Computed values

| crystal | case | theory | remark | result |
|---|---|---|---|---|
| HNMe2 adsorbed on AlN(0001), with three F for every four top Al atoms | molecularly adsorbed at 1.00 per nm² | HSE06-D3//r²SCAN+rVV10 | not checked against measurements; the slab has an unscreened polarization field; a bond of the surface opens | adsorption energy (negative if bound) -2.69 eV |
| CH3OH–MoSi2(110) adsorption system (tetragonal substrate, molybdenum/silicon surface termination) | - | RPBE//rev-vdW-DF2 | the same calculation in rev-vdW-DF2 missed its lab check | adsorption energy (negative if bound) -0.28 eV; formation energy (against CH4(g), H2O(g) and H2(g)) 1.01 eV |
| RhCl(CO)2_ad on the RhAl(110) facet terminated by both Al and Rh and already bearing CH3 at a surface density of 5.9 nm⁻² | lateral cell area: 1.01 nm² | r²SCAN+rVV10//rev-vdW-DF2 | the same calculation in rev-vdW-DF2 missed its lab check on clean surfaces; it may split as it lands | adsorption energy (negative if bound) -2.78 eV |
| Ni(CO)4 on Si-terminated NiSi2(111) with 5.2 I atoms per nm² preadsorbed | lateral cell area: 1.15 nm² | r²SCAN+rVV10//rev-vdW-DF2 | the same calculation in rev-vdW-DF2 missed its lab check on clean surfaces | adsorption energy (negative if bound) -0.43 eV; change in adsorption energy from the clean surface (positive if weaker) 0.00 eV |
| CH4 on hydroxylated monoclinic ZrO2(001) with 7.5 bridging OH per nm² | molecularly adsorbed at 0.93 per nm² | ωB97M-V//r²SCAN+rVV10 | not checked against measurements | adsorption energy (negative if bound) -0.24 eV |
| CF4 adsorbed on bare monoclinic HfO2(001) | coverage 0.95 per nm², intact | r²SCAN+rVV10 | not checked against measurements; the surface is metastable, as it has a lower form | adsorption energy (negative if bound) -0.40 eV |
| BCl3 on hydroxyl-covered α-Al2O3 (1-102) with μ1-OH and bridging OH densities of 4.1 and 4.1 nm⁻², respectively | molecularly adsorbed at 0.82 per nm² | ωB97M-V//r²SCAN+rVV10 | not checked against measurements | adsorption energy (negative if bound) -1.96 eV |
| MgCp2 adsorbed on bare anatase TiO2(101) | coverage 0.86 per nm², intact | rev-vdW-DF2//r²SCAN+rVV10 | not checked against measurements; partly dissociated, with a bond stretched by over 18% | adsorption energy (negative if bound) -1.18 eV |
| SiH2Cl2 on Si-terminated Mo3Si(110) with 7.4 Br atoms per nm² preadsorbed | lateral cell area: 1.35 nm² | optB88-vdW//rev-vdW-DF2 | the same calculation in rev-vdW-DF2 missed its lab check on clean surfaces | adsorption energy (negative if bound) -0.41 eV |
| Mo((CH3)3CN)2Cl2 adsorbed on Mo(110) precovered with 9.1 NH per nm² | lateral cell area: 1.75 nm² | RPBE//rev-vdW-DF2 | the same calculation in rev-vdW-DF2 missed its lab check on clean surfaces; the layer rearranges into a higher form than its reference, and a lower one may exist; the layer has a lower arrangement that the search missed | adsorption energy (negative if bound) 0.50 eV |
| Ru(EtCp)2 adsorbed on bare GaN(10-10) | molecularly adsorbed at 0.55 per nm² | r²SCAN+rVV10 | not checked against measurements; partly dissociated, with a bond stretched by over 18% | adsorption energy (negative if bound) -2.00 eV |
| HCHO adsorbed on Ru(0001) precovered with 11.8 F per nm² | 1.02 nm² cell | optB88-vdW//rev-vdW-DF2 | the same calculation in rev-vdW-DF2 missed its lab check on clean surfaces | adsorption energy (negative if bound) -1.25 eV; change in adsorption energy from the clean surface (positive if weaker) 0.11 eV |
| SiH3(NiPr2) on hydroxylated β-Ga2O3(010) carrying 5.8 on-top and 5.8 bridging OH groups per square nanometre | molecularly adsorbed at 0.73 per nm² | r²SCAN+rVV10 | not checked against measurements | adsorption energy (negative if bound) -0.90 eV |
| HfCp(NMe2)3 adsorbed on bare InP(110) | molecularly adsorbed at 0.68 per nm² | ωB97M-V//r²SCAN+rVV10 | the same calculation in r2SCAN+rVV10 missed its lab check | adsorption energy (negative if bound) -1.61 eV |
| HF adsorbate on the Si-terminated (011) surface of PtSi (axis setting b < a < c) precovered with 5.1 F atoms per nm² | lateral cell area: 1.58 nm² | r²SCAN+rVV10//rev-vdW-DF2 | the same calculation in rev-vdW-DF2 missed its lab check on clean surfaces | adsorption energy (negative if bound) -0.31 eV; change in adsorption energy from the clean surface (positive if weaker) -0.05 eV |
| Al(hfac)(CH3)2 adsorbed on Rh(100) | hfac: hexafluoroacetylacetonate | RPBE//rev-vdW-DF2 | the same calculation in rev-vdW-DF2 missed its lab check | adsorption energy (negative if bound) 0.16 eV; formation energy (against Al(s), CH4(g), H2O(g), HF(g) and H2(g)) 11.21 eV |
| CF4 adsorbed on bare hexagonal La2O3(0001) | molecularly adsorbed at 0.83 per nm² | RPBE-D3//r²SCAN+rVV10 | not checked against measurements | adsorption energy (negative if bound) -0.12 eV |
| AlCl3 adsorbed on Al/Ni-terminated NiAl(110) precovered with 1.2 iPr-dad per nm² | 1.64 nm² cell, iPr-dad: 1,4-diisopropyl-1,4-diazabutadiene | RPBE//rev-vdW-DF2 | the same calculation in rev-vdW-DF2 missed its lab check on clean surfaces | adsorption energy (negative if bound) -0.61 eV |
| HCl on Si-terminated CoSi2(111) with 9.9 Cl atoms per nm² preadsorbed | lateral cell area: 1.12 nm² | r²SCAN+rVV10//rev-vdW-DF2 | the same calculation in rev-vdW-DF2 missed its lab check on clean surfaces; the surface itself rearranges; the layer rearranges into a lower form than its reference; the layer has a lower arrangement that the search missed; may include a further rebuilding of the surface | adsorption energy (negative if bound) -0.26 eV; change in adsorption energy from the clean surface (positive if weaker) -0.04 eV |
| graphite(0001) surface with MoO2Cl2 adsorbed | molecularly adsorbed at 0.77 per nm² | r²SCAN+rVV10 | not checked against measurements | adsorption energy (negative if bound) -0.44 eV |
| adsorbed NH3 on Ir(211) with preadsorbed CH2CHCH2 at 1.8 per nm² | lateral cell area: 1.09 nm² | RPBE//rev-vdW-DF2 | the same calculation in rev-vdW-DF2 missed its lab check on clean surfaces | adsorption energy (negative if bound) -0.54 eV; change in adsorption energy from the clean surface (positive if weaker) 0.41 eV |
| SiMe3(NMe2) adsorbed on bare WC(0001), ending in W | molecularly adsorbed at 1.14 per nm² | rev-vdW-DF2 | the same calculation in r2SCAN+rVV10 missed its lab check; at best metastable, as a reacted form is lower in r2SCAN+rVV10 | adsorption energy (negative if bound) -1.15 eV |
| Al(CH3)3 on Al-terminated Al3Ta(110) with 17.2 preadsorbed Al atoms per nm² | lateral cell area: 1.4 nm² | optB88-vdW//rev-vdW-DF2 | the same calculation in rev-vdW-DF2 missed its lab check on clean surfaces | adsorption energy (negative if bound) -0.79 eV |
| ethyl mercaptan adsorbed on a bare IrO2(110) surface | molecularly adsorbed at 0.83 per nm² | vdW-DF2 | the same calculation in r2SCAN+rVV10 missed its lab check; the thin slab distorts; at best metastable, as a reacted form is lower in r2SCAN+rVV10 | adsorption energy (negative if bound) -2.14 eV |
| acetylacetone (enol) adsorbed on β-Si3N4(0001) with 6.0 Cl and 6.0 NH per nm² | molecularly adsorbed at 0.67 per nm² | r²SCAN+rVV10 | not checked against measurements | adsorption energy (negative if bound) -0.42 eV |
| Cl atom adsorbed on the Al-terminated Ni2Al3(10-11) surface | - | RPBE//rev-vdW-DF2 | the same calculation in rev-vdW-DF2 missed its lab check | adsorption energy (negative if bound) -3.99 eV; formation energy (against HCl(g) and H2(g)) -1.79 eV |
| Al(CH3)2F adsorbed on the Pt(111) surface | - | rev-vdW-DF2 | this method missed its lab check; a bond is so stretched that an adsorbate may be little more than its pieces | adsorption energy (negative if bound) -2.37 eV; formation energy (against Al(s), CH4(g), HF(g) and H2(g)) -2.46 eV |
| SiH3(NMe2) adsorbed on Si(111), with one OH on each top Si atom | molecularly adsorbed at 0.87 per nm² | ωB97M-V//r²SCAN+rVV10 | not checked against measurements; an idealized termination | adsorption energy (negative if bound) -0.55 eV |
| SiCl4 on CoSi(100) (Co/Si termination) precovered by N,N′-diisopropylacetamidinate at 1.3 per nm² | 1.56 nm² cell, iPr-amd: N,N'-diisopropylacetamidinate | rev-vdW-DF2 | this method missed its lab check on clean surfaces | adsorption energy (negative if bound) -0.47 eV |
| CH3 on Al-terminated θ-CuAl2(001) at a dmap precoverage of 2.2 per nm² | 1.83 nm² cell, dmap: 1-dimethylamino-2-propoxide | optB88-vdW//rev-vdW-DF2 | the same calculation in rev-vdW-DF2 missed its lab check on clean surfaces; the surface itself rearranges | adsorption energy (negative if bound) -2.25 eV |
| HfI4 adsorbed on HfN(100) exposing both Hf and N atoms | - | optB88-vdW//rev-vdW-DF2 | the same calculation in rev-vdW-DF2 missed its lab check | adsorption energy (negative if bound) -4.97 eV; formation energy (against Hf(s), HI(g) and H2(g)) -10.20 eV |
| CO adsorbed on hydroxylated MgO(111), with 13.1 bridging OH per nm² | coverage 1.09 per nm², intact | rev-vdW-DF2//r²SCAN+rVV10 | not checked against measurements | adsorption energy (negative if bound) -0.11 eV |